Calculated properties

Compound & Space group & Case & Functional & Remark & Surface energy [J/m2] \\
\hline
Sc4CP2(010) slab & Pbam & t_film = 15.5 Å & DFT (PBEsol) & - & 1.78 \\
ordered PdIn0.5Ga0.5(10-10) slab & P6_3/mmc & t_film = 10.8 Å & r2SCAN meta-GGA & - & 1.59 \\
MgTiN2 & R-3m & (11-20) surface, 7.5 Å film & r2SCAN+D3(BJ)-ATM & - & 3.01 \\
MgZr3Pt2PdAl2(110) slab & Amm2 & t_film = 5.2 Å & optPBE-vdW & doubtful: it includes the strain energy of another functional's geometry & 1.79 \\
Ag3Al(11-20) slab & R-3m & t_film = 5.8 Å & DFT-LDA & doubtful: it includes the strain energy of another functional's geometry & 1.24 \\
In2AlN2As(100) slab & Imm2 & t_film = 5.5 Å & r2SCAN+SOC & - & 1.09 \\
Ba2SH2(10-11) slab & P-3m1 & t_film = 10.2 Å & TPSS & doubtful: it includes the strain energy of another functional's geometry & 0.66 \\
WCrB2(110) slab & I4_1md & t_film = 6.4 Å & HISS & doubtful: it includes the strain energy of another functional's geometry & 3.04 \\
LaYNiCu & F-43m & (110) surface, 4.9 Å film & optB88-vdW & doubtful: it includes the strain energy of another functional's geometry & 1.07 \\
ordered InP0.4Sb0.6(010) slab & Immm & t_film = 11.5 Å & DFT-LDA & doubtful: it includes the strain energy of another functional's geometry & 0.37 \\
Fe2NiGa inverse Heusler alloy(110) slab & - & t_film = 4.0 Å & HSE06 hybrid DFT & doubtful: it includes the strain energy of another functional's geometry & 1.56 \\
Cs2WBr6(110) slab & Fm-3m & t_film = 11.2 Å & HSE03 & doubtful: it includes the strain energy of another functional's geometry & 0.02 \\